Calculated properties

DD-PBE0 on HSE06 geometries run on c-indium oxide, Pd on the In site, charge 0, spin 1/2, on the In site with 6 O at a mean 2.18 Å, about Ci symmetry, nucleus: O with 1 Pd at 2.06 Å and 3 In at 2.17 to 2.24 Å, 2.06 Å from the atom with the most spin, mean of 2 alike finished: isotropic hyperfine interaction with the oxygen-17 nucleus = -13.9 MHz, ¹⁷O anisotropic hfi parameter (A∥ − a)/2 = -3.37 MHz, ¹⁷O quadrupolar coupling constant CQ = -4.35 MHz, Voronoi spin population of the atom = 0.016 electrons
optB88-vdW//rev-vdW-DF2 run on Ir(CH2CHCH2)(CO)3 adsorbed on Ir(211) precovered with 2.2 CH2CHCH2 per nm², 1.82 nm² cell (remark: the same calculation in rev-vdW-DF2 missed its lab check on clean surfaces; it may split as it lands; an adsorbed state may be short-lived) finished: change in E_ads with respect to the pristine surface (positive = less strongly bound) = 0.44 eV
DFT-HSE06 run on monoclinic ZrO2 (P21/c), Si on Zr's site next to Sr on Zr's site, charge -1, spin 1/2, about C1 symmetry, nucleus: Sr with 8 O at 2.27 to 3.05 Å, part of the defect, 4.59 Å from the atom with the most spin (remark: this charge is never the stable one) finished: CQ(⁸⁷Sr) = 91.6 MHz, quadrupole asymmetry parameter = 0.87, Voronoi spin population of the atom = 0.006 electrons, s-projected spin magnetization within the atom's PAW sphere = 0.001 electrons, local p-channel spin population (PAW-sphere projection) = 0.002 electrons, d-orbital spin population in the atom's PAW sphere = 0.004 electrons
PBE0-D3(BJ) on r²SCAN+rVV10 geometries run on Ta3N5 with an amorphous structure, reaction Ta-N + CH3OH → Ta-OCH3 + H-N of one molecule with one Ta-N bond, one representative scissile bond (2.04 Å), attacked Ta centre bound to 6 N, leaving-group N bound to 4 Ta at 99°, 112° and 127° to the scissile bond (remark: a learned potential made the glass; the molecule splits at another bond first; the attacked bond doesn't fully break) finished: calculated product-state energy gap of the cell at the Gamma point = 2.97 eV
RPBE run on Si dangling bond back-bonded to three O atoms near the Si(001)/SiO2 interface, model 3, 3.6 Å into the amorphous SiO2 from interface 2, total charge 0, reaction: Si-H + NH3 → Si-NH2 + H2 (remark: one path at one site in one model; the products have a lower arrangement; not checked against measurements) finished: activation energy for the reverse reaction, Ea,r = 1.52 eV
DFT-PBEsol run on a 4-atom Ti cluster on monolayer MoSe2, lowest form found, unreacted with the surface (remark: the same calculation in r2SCAN+rVV10 missed its lab check; rests on an intact structure that is metastable against reacting with the surface) finished: average adatom–adatom binding energy per atom of the cluster, isolated-adatom reference (positive = attractive) = 1.40 eV, energy required to detach a single atom from the cluster onto the bare surface as an isolated adatom = 1.10 eV, E_f/atom, referenced to the bulk metal = 1.93 eV, binding energy per atom relative to free atoms (positive = bound) = 3.90 eV, ΔE of fission into supported clusters of size 2 and 2 = 2.86 eV
DD-r²SCAN run on α-alumina, As on the O site, net spin moment: 1 μB for charge +4, 0 μB for charge +3 (remark: it has rearranged away from the named sites; an unsure charge correction; such barriers missed their lab check, and real ones can be far lower) finished: classical barrier for hole capture at charge state +3 (configuration-coordinate diagram) = 1.49 eV, activation barrier for capture of a hole at charge +3, Marcus model = 0.85 eV
optB88-vdW//rev-vdW-DF2 run on MoO2Cl2 adsorbed on Al-precovered Mo(110) with 14.3 Al atoms per nm², supercell area of 1.12 nm² (remark: the same calculation in rev-vdW-DF2 missed its lab check on clean surfaces; it may split as it lands) finished: surface binding energy of the adsorbate, Eb (negative if bound) = -3.78 eV, change in E_ads with respect to the pristine surface (positive = less strongly bound) = 1.16 eV
rev-vdW-DF2 run on bare AlN(10-10), ordered monolayer of the thiol C11H22S (R-SH → RS* + H*, R = undec-10-enyl, H* on a surface anion), 3.24 molecules per nm², 1 per cell (remark: this kind of calculation missed its lab check; such changes were mostly too negative) finished: work function change upon coating (vacuum level shift, no band bending) = -0.64 eV
DFT-r2SCAN run on amorphous phase of In-Ga-Zn-O with 1:2:1 cation stoichiometry, Ga atom (bonded to 4 O; 2.53 Å from the defect) at interstitial H (charge -1; as H on metal; nearest metals In at 1.7 Å, Ga at 2.5 Å, Ga at 3.1 Å, Ga at 3.1 Å and In at 3.2 Å) (remark: not checked against measurements; a learned potential made the glass; usually not the lowest form at this charge; without the cell's charged background, about 0.2 eV higher per unit of positive charge; with the core hole its sign may differ) finished: initial-state gallium 1s core-electron binding energy minus its mean value in the film without defects = -0.11 eV, Ga 1s BE shift (initial state only, same atom, defective minus pristine) = -0.11 eV
HSE06 on r²SCAN+rVV10 geometries run on m-phase Hf0.75Zr0.25O2 (P21/c) with a titanium content of 6.25% of all cations, zero stress, one Hf23Zr7Ti2O64 special quasirandom structure (SQS) (remark: not checked against measurements) finished: calculated electronic band gap (counting any defect levels) = 4.63 eV
ωB97X-D3(BJ) run on bimolecular gas-phase exchange RhH2F4 + SiH4 → RhH3F3 + SiH3F finished: R_Si–H (reacting bond in reactant 2) = 1.48 Å, Si–H Mayer bond order in the second reactant (reacting bond) = 0.96, Hirshfeld atomic charge q(Si) in the second reactant = 0.29 e
DFT-HSE06 run on quartz (silica) (P3221), Na interstitial next to Mg on the Si site, most stable geometry for each charge state (remark: not checked against measurements) finished: algebraically smallest eigenvalue of Pij, the elastic dipole tensor, in the -1 charge state with EF at the valence-band edge (positive if the crystal expands) = 2.4 eV, intermediate principal value of the elastic dipole tensor (positive = expansive) for charge state -1, Fermi level at the VBM = 3.9 eV, largest elastic dipole eigenvalue at charge -1, Fermi energy at the valence-band maximum (positive if the lattice expands) = 13.7 eV
HSE06 on r²SCAN geometries run on amorphous phase of In-Ga-Zn-O with 2:1:2 cation stoichiometry, Zn atom (bonded to 4 O at 1.94 to 2.05 Å) (the lower in coupling of 2 such), defect-free, melt-quenched sample 5 (remark: such values missed their lab check; a learned potential made the glass) finished: electric quadrupole interaction constant C_Q(⁶⁷Zn) = 13.7 MHz
r²SCAN+rVV10 run on uncovered (111) face of platinum, C atom (in C2H5Zn; bonded to 3 H and C) of the adsorbed product of the step ZnEt2 → ZnEt* + Et*, areal coverage of 0.94 per square nanometer (remark: the program warned about the relaxation's electronic state; the product may have lower forms) finished: C-H bond length (min) = 1.09 Å, maximum bond distance r_max(C–H) = 1.10 Å, internuclear distance of the carbon-carbon bond = 1.52 Å, height h above the top non-H atom of the adsorbate-free slab = 3.9 Å
r²SCAN+rVV10 on rescaled rev-vdW-DF2 geometries run on Al-terminated Al3Ta(110) with one Ta atom 4.0 Å below the surface replaced by Ir (remark: the same calculation in rev-vdW-DF2 missed its lab check on pure metals) finished: Ir-for-Ta substitution energy vs. solid iridium and tantalum = -0.04 eV
transition-state theory on r²SCAN+rVV10 run on La2Si2O7 with an amorphous structure, reaction La-O + H2 → La-H + H-O of one molecule with one La-O bond, single representative site, r(La–O) = 2.43 Å, 8 O on the attacked La, 1 Si + 2 La on the leaving O, angles to the bond 108°/157° (remark: not checked against measurements; a learned potential made the glass; other bonds change too; the search is unsure in glasses with a metal; includes the molecule's move from another atom, where it may react more easily; rough, as the saddle's unstable mode wasn't resolved; the attacked bond doesn't fully break; no tunnelling or back reaction) finished: log10 of the first-order rate constant in s⁻¹ at 400 °C for a molecule adjacent to the bond = 0.8, log10 of the first-order rate constant in s⁻¹ at 900 °C for a molecule adjacent to the bond = 5.5
r²SCAN molecular dynamics run on 2×1 reconstructed Si0.5Ge0.5(100) surface, each dimer atom bearing one H, with F substituted for H at a density of 4.9 per square nanometre, recoil ejection of F from the surface, kick along the outward normal to the F atom, which has 1 F-Si bond to the surface and is outermost, 1.22 nm² cell at 0 K, one trajectory after a recoil of 5.167 eV, the departing fragment being the kicked atoms with any ligands that hung on them, less any that have broken away (remark: may be off, as the trajectory didn't conserve energy well) finished: E⊥ of the departing fragment at 7.72 fs = 3.97 eV, E⊥ of the departing fragment at 16.59 fs = 2.02 eV, E⊥ of the departing fragment at 48.09 fs = 0.31 eV, E⊥ of the departing fragment at 67.59 fs = 0.16 eV, E⊥ of the departing fragment at 193.59 fs = 0.00 eV
LAK with a full core hole on r²SCAN geometries run on amorphous oxide of In and Ga in the atomic ratio 2:1, O atom (neighbours Ga at 1.88 Å (which has 5 O), In at 2.07 Å (5 O), In at 2.22 Å (6 O); 3.53 Å from the defect) at an O vacancy (charge +2; the missing O was bonded to 2 In and 1 Ga; nearest metals Ga at 2.6 Å, In at 2.6 Å, In at 2.8 Å, In at 3.2 Å and In at 3.4 Å), 1 eV smearing, energy calibration from the experimental ZnO peak position (remark: not checked against measurements; a learned potential made the glass; includes a lasting rearrangement of the glass) finished: peak absorption cross section at the oxygen K edge (1st peak out of 4) = 1.05 Mb, O K-edge XANES peak height (absolute cross section, 2nd of 4 peaks) = 0.60 Mb, O K-edge XANES intensity at the top of peak 3 of 4 (as a cross section) = 0.64 Mb, O K-edge XAS peak cross-section (peak 4 of 4) = 0.44 Mb
LAK on r²SCAN geometries run on amorphous In-Ga oxide (In:Ga = 1:5), O atom (neighbours Ga at 1.85 Å (which has 4 O), Ga at 1.88 Å (3 O), Ga at 1.90 Å (5 O); 2.54 Å from the defect) at an O vacancy holding one H (charge 0; as H on metal; the missing O was bonded to 4 Ga; nearest metals Ga at 1.9 Å, Ga at 2.1 Å, Ga at 2.5 Å, Ga at 2.5 Å and Ga at 2.6 Å) (remark: a learned potential made the glass; it may ionize in a larger cell; this form is never the stable one in HSE06) finished: s-projected atomic spin population (PAW sphere) = 0.009 electrons, l = 1 projected spin population in the atom's PAW augmentation sphere = 0.038 electrons
DFT-r2SCAN run on zircon-type hafnium silicate, O vacancy defect next to Y on the Hf site, most stable geometry for each charge state (remark: the pair may not be bound; the supercell may bias an open shell's anisotropy; not checked against measurements) finished: slope of defect formation energy vs. (001) biaxial tensile strain, charge state -2, Fermi level at VBM = -84 meV/%, lowest slope of formation energy vs. tensile strain among defect orientations, uniaxial stress along [100], charge -2, Fermi level at the valence band maximum = -78 meV/%, upper limit over orientations of the formation energy vs. tensile strain slope, uniaxial stress along [100], charge -2, Fermi energy at the valence band edge = -1 meV/%
G0W0@ωB97X-D3(BJ)//ωB97X-D3(BJ) run on gaseous GeMeF, name: fluoro(methyl)germanium (remark: not checked against measurements) finished: IE of occupied level 6, numbered from the top with degenerate levels merged = 22.7 eV, IE of occupied level 7, numbered from the top with degenerate levels merged = 35.3 eV
B2GP-PLYP-D3(BJ)//ωB97X-D3(BJ) run on gas-phase dissociation ScEt2(OH) → ScEt(OH) + C2H5 (remark: not checked against measurements) finished: bond dissociation energy at 0 K = 2.78 eV
ωB97M-V//r²SCAN+rVV10 run on bare tetragonal SrTiO3(001), SrO-ended, etch step SF4(g) → F (on 2 Sr) + F (on 3 Sr and 1 Ti) + SF2 (on 2 O and 2 Sr), with the surface's Ti-O, Sr-O and Sr-O parted (SF4 breaking its S-F bond), 1.21 nm² cell (remark: not checked against measurements) finished: reaction energy from the separated reactants to the product = -4.74 eV